Calculated properties

Li2AgBiF6 in R3 / r²SCAN / static dielectric constant 12
Al5P3As2 in R3m / GGA-PBEsol / bulk modulus 81 GPa
zinc-blende beryllium selenide, (111) plane strained biaxially by +1.2% / HSE06 / theoretical band gap 3.5 eV; vs experimental value: unstrained BeSe (adamantine, F-43m): band gap 4.3 eV (300 K)
Cs2Cd2SnTe4 in C2/m, ε = -3% along [100], all other strain components zero / GGA-PBEsol / theoretical band gap 1.0 eV
Cu6MgAl in Fm-3m / GGA-PBEsol / bulk modulus 134 GPa
La4N2S3 in C2/c / r²SCAN / volume 24 Å³/atom
MoCu2 in I4/mmm / GGA-PBEsol (remark: without LO-TO splitting) / highest zone-center phonon frequency 236 cm-1
In4GaAs2Sb3 in R3m / GGA-PBEsol / shear modulus (Hill average) 22.93 GPa / Young's modulus (Hill average) 59.41 GPa / elastic constant C11 81.95 GPa / elastic constant C12 33.69 GPa / elastic constant C13 28.67 GPa / elastic constant C33 89.86 GPa
Rb2NaInF6 in I4/m / HSE06 (remark: without LO-TO splitting) / highest zone-center phonon frequency 507 cm-1
Cu6TaVS8 in P-4m2 / r²SCAN / density 4.495 g/cm³ / mean distance to the nearest neighbour 2.271 Å / lattice constant a 7.686 Å / lattice constant c 5.438 Å / mean distance from the S site to its 4 nearest neighbours 2.306 Å
Au4Al2Sn3BiSb2 in I-42m / HSE06 / density of states within about 0.4 eV of the Fermi level 0.339 states/eV per atom
RhCuAl6 in Fm-3m / HSE06 / volume 15 Å³/atom
Cd2GaAl in C2/m / GGA-PBEsol / volume 19 Å³/atom
Ta3VW4 in Cmmm / optB88-vdW / theoretical band gap 0.0 eV
CsNCO in R3m / SevenNet-0 (machine-learned potential) / bulk modulus 16 GPa
TiMnRhSn in F-43m / LDA / lowest optical phonon at the zone centre (negative if imaginary) 214.6 cm⁻¹